First-principles data

When an O atom (bonded to H and C, and to Ru of the surface; donating an H bond to O) of intact adsorbed MeOH on Ru(0001)-(2×2) with 0.25 ML of O in hcp sites (adsorbed at a surface density of 0.99 × 10¹⁴ per cm²) is calculated with RPBE ΔSCF on r2SCAN+rVV10 geometries, the O 1s core-electron binding energy (CEBE) from E_F on a scale anchored to one measured line is 533.23 eV.
When the deprotonation of [Ir(OH)(H2O)5]²⁺ in water to give [Ir(OH)2(H2O)4]⁺ and H⁺ is calculated with ωB97M-V/SMD//B3LYP-D4 with 12 explicit outer waters plus a DLPNO-CCSD(T) correction found without them (remark: the same calculation in ωB97M-V/SMD missed its lab check; the method's mean absolute error on like measurements is 1.9 log units), the pKa (25 °C) is 3.4.